| compound | symmetry | case | method | n(589 nm, HSE06) | HSE06 birefringence at 589 nm |
|---|---|---|---|---|---|
| Pb4La2O7 | P-1, triclinic | wavelength: 589 | HSE | 2.17 | 0.092 |